Ti2RuZn [P4/mmm] by DFT (PBEsol) -> orientation-averaged ρλ product 20.54 10⁻¹⁶ Ω m², resistivity–mean free path product in the basal plane 22.12 10⁻¹⁶ Ω m², ρλ figure of merit for c-axis transport 17.99 10⁻¹⁶ Ω m², ν_VRH 0.293, polycrystalline longitudinal elastic wave velocity v_l 6.080 km/s, transverse wave speed c_T in a polycrystalline solid 3.290 km/s
Sr2LaNi [P4mm] by DFT (PBEsol) -> orientation-averaged ρλ product 20.24 10⁻¹⁶ Ω m², resistivity–mean free path product in the basal plane 18.82 10⁻¹⁶ Ω m², ρλ figure of merit for c-axis transport 23.82 10⁻¹⁶ Ω m², ν_VRH 0.321, polycrystalline longitudinal elastic wave velocity v_l 2.908 km/s, transverse wave speed c_T in a polycrystalline solid 1.492 km/s
La2AsTe [P4/mmm] by DFT (PBEsol) -> orientation-averaged ρλ product 21.30 10⁻¹⁶ Ω m², resistivity–mean free path product in the basal plane 21.01 10⁻¹⁶ Ω m², ρλ figure of merit for c-axis transport 21.93 10⁻¹⁶ Ω m², ν_VRH 0.274, polycrystalline longitudinal elastic wave velocity v_l 4.214 km/s, transverse wave speed c_T in a polycrystalline solid 2.353 km/s
Ti2InZn [P4/mmm] by DFT (PBEsol) -> orientation-averaged ρλ product 11.71 10⁻¹⁶ Ω m², resistivity–mean free path product in the basal plane 9.037 10⁻¹⁶ Ω m², ρλ figure of merit for c-axis transport 28.75 10⁻¹⁶ Ω m², ν_VRH 0.294, polycrystalline longitudinal elastic wave velocity v_l 5.234 km/s, transverse wave speed c_T in a polycrystalline solid 2.828 km/s
VPd2Cu [P4/mmm] by DFT (PBEsol) -> orientation-averaged ρλ product 7.767 10⁻¹⁶ Ω m², resistivity–mean free path product in the basal plane 6.830 10⁻¹⁶ Ω m², ρλ figure of merit for c-axis transport 10.71 10⁻¹⁶ Ω m², ν_VRH 0.325, polycrystalline longitudinal elastic wave velocity v_l 5.472 km/s, transverse wave speed c_T in a polycrystalline solid 2.784 km/s
MoRuSi [I4mm] by DFT (PBEsol) -> orientation-averaged ρλ product 10.09 10⁻¹⁶ Ω m², resistivity–mean free path product in the basal plane 8.535 10⁻¹⁶ Ω m², ρλ figure of merit for c-axis transport 15.86 10⁻¹⁶ Ω m², ν_VRH 0.301, polycrystalline longitudinal elastic wave velocity v_l 6.914 km/s, transverse wave speed c_T in a polycrystalline solid 3.688 km/s
TaZnAl2 [I4/mmm] by DFT (PBEsol) -> orientation-averaged ρλ product 15.18 10⁻¹⁶ Ω m², resistivity–mean free path product in the basal plane 14.80 10⁻¹⁶ Ω m², ρλ figure of merit for c-axis transport 16.00 10⁻¹⁶ Ω m², ν_VRH 0.234, polycrystalline longitudinal elastic wave velocity v_l 5.691 km/s, transverse wave speed c_T in a polycrystalline solid 3.354 km/s
PdAuSb2 [P-3m1] by DFT (PBEsol) -> orientation-averaged ρλ product 11.69 10⁻¹⁶ Ω m², resistivity–mean free path product in the basal plane 10.90 10⁻¹⁶ Ω m², ρλ figure of merit for c-axis transport 13.66 10⁻¹⁶ Ω m², ν_VRH 0.410, polycrystalline longitudinal elastic wave velocity v_l 3.585 km/s, transverse wave speed c_T in a polycrystalline solid 1.400 km/s
TaGa2Al [I-4m2] by DFT (PBEsol) -> orientation-averaged ρλ product 51.55 10⁻¹⁶ Ω m², resistivity–mean free path product in the basal plane 51.38 10⁻¹⁶ Ω m², ρλ figure of merit for c-axis transport 51.90 10⁻¹⁶ Ω m², ν_VRH 0.216, polycrystalline longitudinal elastic wave velocity v_l 5.453 km/s, transverse wave speed c_T in a polycrystalline solid 3.282 km/s
WMoRu2 [P4/mmm] by DFT (PBEsol) -> orientation-averaged ρλ product 4.457 10⁻¹⁶ Ω m², resistivity–mean free path product in the basal plane 4.028 10⁻¹⁶ Ω m², ρλ figure of merit for c-axis transport 5.660 10⁻¹⁶ Ω m², ν_VRH 0.318, polycrystalline longitudinal elastic wave velocity v_l 5.954 km/s, transverse wave speed c_T in a polycrystalline solid 3.077 km/s
TiPtNiZn [I-4m2] by DFT (PBEsol) -> orientation-averaged ρλ product 58.02 10⁻¹⁶ Ω m², resistivity–mean free path product in the basal plane 54.33 10⁻¹⁶ Ω m², ρλ figure of merit for c-axis transport 67.12 10⁻¹⁶ Ω m², ν_VRH 0.349
CaY2P [R-3m] by DFT (PBEsol) -> orientation-averaged ρλ product 23.21 10⁻¹⁶ Ω m², resistivity–mean free path product in the basal plane 19.20 10⁻¹⁶ Ω m², ρλ figure of merit for c-axis transport 39.89 10⁻¹⁶ Ω m², ν_VRH 0.290, polycrystalline longitudinal elastic wave velocity v_l 4.253 km/s, transverse wave speed c_T in a polycrystalline solid 2.314 km/s